Simulation summary

crystal, space group, method, states at Fermi level with spin-orbit coupling [per eV per atom]
Ba2GeSbTe5, Cmc21, r2SCAN+rVV10, 0.09
PaPuP2, R-3m, r²SCAN, 0.84